[CCSD(T)//ωB97X-D3(BJ)] gas-phase dissociation PtCp(OH) → Pt(OH) + Cp (remark: not checked against measurements): D_0 = 3.60 eV
[r²SCAN] amorphous oxide with a metal composition of In:Ga:Zn = 3:2:1, O atom (bonded to 2 Ga and 1 Zn; 3.72 Å from the defect) at an O vacancy (charge 0; the missing O was bonded to 1 In, 1 Ga and 2 Zn; nearest metals Ga at 1.7 Å, Zn at 2.0 Å, In at 2.4 Å, Zn at 2.5 Å and Ga at 3.2 Å) (remark: not checked against measurements; a learned potential made the glass; with the core hole its sign may differ): initial-state O 1s core-level shift (CLS) from the mean O binding energy in the defect-free film = 0.03 eV, O 1s binding energy shift in the initial-state approximation, relative to the same atom without the defect = -0.03 eV
[HSE06+D3(BJ)//r2SCAN+rVV10] Zn cluster of 4 atoms on β-Si3N4(10-10) carrying 4.5 NH2/nm² and 4.5 NH/nm², lowest form found, unreacted with the surface (remark: the same calculation in r2SCAN+rVV10 missed its lab check; may include a change of the surface itself): energy gain per atom on clustering of isolated adatoms (positive if clustering is favorable) = 0.17 eV, cohesive energy per atom of the adsorbed cluster, including its bonding to the surface, vs. free atoms (positive = bound) = 0.57 eV, splitting energy into 2-atom + 2-atom adsorbed clusters = 0.45 eV
[r2SCAN+rVV10] a 2-atom Re cluster on bare tetragonal W2N(001), of the β-Mo2N type, lowest form found, including any reaction with the surface (remark: this method missed its lab check; it reacts with the surface, and a lower structure may well be missing; the slab's magnetism may be an artefact; the surface is metastable, as it has a lower form): energy gain per atom on clustering of isolated adatoms (positive if clustering is favorable) = 0.05 eV, excess energy per atom relative to the bulk metal = 0.53 eV, cohesive energy per atom of the adsorbed cluster, including its bonding to the surface, vs. free atoms (positive = bound) = 7.43 eV
[HISS] nitrogen substituting for silicon with added hydrogen close to the interface between HfO2 and Si(001), 8.2 Å into the Si from interface 2, the lower (001) face of Si against HfO2 (remark: one site in one model; the passivant doesn't stay bonded at the defect; not checked against measurements): passivation reaction energy ΔE_r (products minus reactants, H2 molecules as the atom reservoir, E_F at mid-gap of Si) = -0.70 eV
[r2SCAN ΔSCF] amorphous oxide with a metal composition of In:Ga:Zn = 5:1:3, nearest metal to an H on metal at an O vacancy holding one H (charge -1; with two electrons trapped on metals) (remark: not checked against measurements; a learned potential made the glass; without the cell's charged background, about 0.2 eV higher per unit of positive charge; most sites may ionize in a larger cell; most sites are probably less stable than at charge +1): ΔE_B(In 3d) relative to the In average in the defect-free film (mean of 5 sites where the atom is In) = -0.16 eV, lowest In 3d chemical shift from the mean indium binding energy in the defect-free film (5 sites where the atom is indium) = -0.44 eV, XPS binding-energy shift of In 3d from the indium average in the defect-free film (highest value among 5 sites where the probed atom is In) = 0.06 eV, ΔE_B(Zn 2p) relative to the Zn average in the defect-free film (mean of 10 sites where the atom is Zn) = -0.12 eV, lowest Zn 2p chemical shift from the mean zinc binding energy in the defect-free film (10 sites where the atom is zinc) = -0.58 eV, XPS binding-energy shift of Zn 2p from the zinc average in the defect-free film (highest value among 10 sites where the probed atom is Zn) = 0.69 eV
[r2SCAN+rVV10] Ir(111) (clean), band of the antisymmetric N-C stretch of CH3 bonded to N (mixed with the rock of CH3 bonded to N; the 3rd highest in wavenumber of 3 such; 3 modes per cell) at the reacting site after the step Ti(NMe2)4 → Ti(NMe2)3* + NMe2*, 1.0 nm² cell (remark: the product may have lower forms): mean length of the bonds involved in the stretch = 1.467 Å, longitudinal interatomic force constant (Cartesian IFC) of the bond = 17.7 eV/Å², relative weight of the specified vibration in the band = 50 %
[ωB97M-V/SMD//B3LYP-D4] H2O2/F⁻-mediated oxidation of the Ge-Ge bond of GeH(GeH3)(OH)-GeH3 (cluster model for Ge) in water, 3 further explicit waters, etchant at 1 mol/L, its parts already together, one-step oxidation (remark: this method missed its lab check; ωB97M-V's barriers for Ge and SiGe are far above those from measured etch rates): in vacuo electronic energy contribution to the free energy of activation at 25 °C = 11.9 kJ mol⁻¹, solvation part of ΔG_act (continuum model, T = 25 °C) = 84.3 kJ mol⁻¹, zero-point energy contribution to the Gibbs free energy of activation at 25 °C = -3.1 kJ mol⁻¹, thermal enthalpy part of the Gibbs energy barrier at 25 °C = -0.5 kJ mol⁻¹, entropic contribution (−TΔS‡) to the Gibbs free energy of activation at 25 °C = 56.2 kJ mol⁻¹
[r2SCAN-D4//ωB97X-D3(BJ)] the reactant complex of the gas-phase oxidative addition Ru(acac)2(CO) + SiH2Cl2 → RuH(SiHCl2)(acac)2(CO), singlet; acac: acetylacetonate (remark: not checked against measurements): ΔH_298 with respect to the isolated reactants = -47.2 kJ mol⁻¹
[rev-vdW-DF2] bare Ru(0001), band of the antisymmetric W-F stretch of F bonded to Ru and W (the higher in wavenumber of 2 such; one mode per cell) at the reacting site after the step WF6 → WF5* + F*, 1.0 nm² cell (remark: such values missed their lab check in r2SCAN+rVV10; the product may have lower forms): harmonic wavenumber = 465 cm-1
[transition-state theory on PBEsol] single S atom adsorbed on W(211) (remark: the same calculation in r2SCAN+rVV10 missed its lab check on barriers): hop frequency per pathway in the easiest direction at 25 °C = 2.5e+08 s⁻¹, hop frequency per pathway in the easiest direction at 100 °C = 1.9e+09 s⁻¹, hop frequency per pathway in the easiest direction at 250 °C = 2e+10 s⁻¹, hop frequency per pathway in the easiest direction at 400 °C = 7.2e+10 s⁻¹
[r2SCAN ΔSCF on r2SCAN+rVV10 geometries] Mo(110) (clean surface), Cl atom (bonded to Si, and to Mo of the surface; one of 2 alike) of intact adsorbed SiMeCl3, coverage 0.89 per nm² (remark: not checked against measurements; at best metastable, as a reacted form is lower): core-level Cl 2p3/2 binding-energy shift (relative to Cl bonded to Si in gaseous SiMeCl3, after adding the adsorbate-free surface's work function) = -0.96 eV, initial-state part of the Cl 2p3/2 shift (relative to Cl bonded to Si in gaseous SiMeCl3, after adding the adsorbate-free surface's work function) = 1.63 eV, final-state (screening) part of the Cl 2p3/2 shift (relative to Cl bonded to Si in gaseous SiMeCl3, after adding the adsorbate-free surface's work function) = -2.59 eV